According to binary-encounter-Bethe (BEB) theory on G0W0 levels//ωB97X-D3(BJ), gaseous AlMe(CF3) (name: methyl(trifluoromethyl)aluminium) (remark: not checked against measurements) has an energy of the electron-impact ionisation cross-section maximum of 87 eV. At the binary-encounter-Bethe (BEB) theory on G0W0 levels//ωB97X-D3(BJ) level, gaseous SbFCl2 (name: dichlorofluoroantimony) (remark: not checked against measurements) shows an energy of the electron-impact ionisation cross-section maximum of 73 eV. At the binary-encounter-Bethe (BEB) theory on G0W0 levels//ωB97X-D3(BJ) level, gaseous CH2ClI (name: chloroiodomethane) (remark: not checked against measurements) shows an energy of the electron-impact ionisation cross-section maximum of 62 eV. According to binary-encounter-Bethe (BEB) theory on G0W0 levels//ωB97X-D3(BJ), gaseous PH2(NHMe) (name: (methylamino)phosphine) (remark: not checked against measurements) has an energy of the electron-impact ionisation cross-section maximum of 68 eV. According to binary-encounter-Bethe (BEB) theory on G0W0 levels//ωB97X-D3(BJ), gaseous SiMe4 (name: tetramethylsilane) (remark: not checked against measurements) has an energy of the electron-impact ionisation cross-section maximum of 69 eV. According to binary-encounter-Bethe (BEB) theory on G0W0 levels//ωB97X-D3(BJ), gaseous GaHBr2 (name: dibromohydridogallium) (remark: not checked against measurements) has an energy of the electron-impact ionisation cross-section maximum of 64 eV. At the binary-encounter-Bethe (BEB) theory on G0W0 levels//ωB97X-D3(BJ) level, gaseous StBu (name: tert-butanethiyl radical) (remark: not checked against measurements) shows an energy of the electron-impact ionisation cross-section maximum of 69 eV. At the binary-encounter-Bethe (BEB) theory on G0W0 levels//ωB97X-D3(BJ) level, gaseous AlH2(OMe) (name: dihydrido(methoxo)aluminium) (remark: not checked against measurements) shows an energy of the electron-impact ionisation cross-section maximum of 72 eV. At the binary-encounter-Bethe (BEB) theory on G0W0 levels//ωB97X-D3(BJ) level, gaseous ZnEt(SiMe3) (name: ethyl(trimethylsilyl)zinc) (remark: not checked against measurements) shows an energy of the electron-impact ionisation cross-section maximum of 70 eV. At the binary-encounter-Bethe (BEB) theory on G0W0 levels//ωB97X-D3(BJ) level, gaseous AsBr3 (name: arsenic tribromide) (remark: not checked against measurements) shows an energy of the electron-impact ionisation cross-section maximum of 59 eV. At the binary-encounter-Bethe (BEB) theory on G0W0 levels//ωB97X-D3(BJ) level, gaseous PbS2 (name: lead disulfide) (remark: not checked against measurements; too low, as an outer core shell is left out) shows an energy of the electron-impact ionisation cross-section maximum of 54 eV. At the binary-encounter-Bethe (BEB) theory on G0W0 levels//ωB97X-D3(BJ) level, gaseous SnH2Et (name: ethyldihydridotin) (remark: not checked against measurements) shows an energy of the electron-impact ionisation cross-section maximum of 61 eV. At the binary-encounter-Bethe (BEB) theory on G0W0 levels//ωB97X-D3(BJ) level, gaseous Bi(OtBu)3 (name: tris(tert-butoxo)bismuth) (remark: not checked against measurements) shows an energy of the electron-impact ionisation cross-section maximum of 74 eV. According to binary-encounter-Bethe (BEB) theory on G0W0 levels//ωB97X-D3(BJ), gaseous Si(iBu)Cl2 (name: dichloro(isobutyl)silicon) (remark: not checked against measurements) has an energy of the electron-impact ionisation cross-section maximum of 69 eV. According to binary-encounter-Bethe (BEB) theory on G0W0 levels//ωB97X-D3(BJ), gaseous PbF3 (name: lead trifluoride) (remark: not checked against measurements; too low, as an outer core shell is left out) has an energy of the electron-impact ionisation cross-section maximum of 100 eV. At the binary-encounter-Bethe (BEB) theory on G0W0 levels//ωB97X-D3(BJ) level, gaseous phenol (remark: not checked against measurements) shows an energy of the electron-impact ionisation cross-section maximum of 76 eV. According to binary-encounter-Bethe (BEB) theory on G0W0 levels//ωB97X-D3(BJ), gaseous Te(tBu) (name: (tert-butyl)tellurium) (remark: not checked against measurements) has an energy of the electron-impact ionisation cross-section maximum of 63 eV. According to binary-encounter-Bethe (BEB) theory on G0W0 levels//ωB97X-D3(BJ), gaseous Ca(OH)2 (name: dihydroxocalcium) (remark: not checked against measurements) has an energy of the electron-impact ionisation cross-section maximum of 76 eV. At the binary-encounter-Bethe (BEB) theory on G0W0 levels//ωB97X-D3(BJ) level, gaseous Bi(vinyl)2 (name: divinylbismuth) (remark: not checked against measurements) shows an energy of the electron-impact ionisation cross-section maximum of 62 eV. At the binary-encounter-Bethe (BEB) theory on G0W0 levels//ωB97X-D3(BJ) level, gaseous CH2Cl (name: chloromethyl radical) (remark: not checked against measurements) shows an energy of the electron-impact ionisation cross-section maximum of 70 eV. At the binary-encounter-Bethe (BEB) theory on G0W0 levels//ωB97X-D3(BJ) level, gaseous SiH2(NEtMe) (name: (ethylmethylamido)dihydridosilicon) (remark: not checked against measurements) shows an energy of the electron-impact ionisation cross-section maximum of 68 eV. At the binary-encounter-Bethe (BEB) theory on G0W0 levels//ωB97X-D3(BJ) level, gaseous AlH2(NH3) (name: amminedihydridoaluminium) (remark: not checked against measurements) shows an energy of the electron-impact ionisation cross-section maximum of 54 eV.